Computed values

We ran DFT-PBEsol on KNbO3 (space group C2/m) and found that its shortest distance between niobium and a neighbouring atom is 1.958 angstrom. When TiNbS4 (space group P21/c) is calculated with DFT-PBEsol, the shortest distance between niobium and a neighbouring atom is 2.403 angstrom.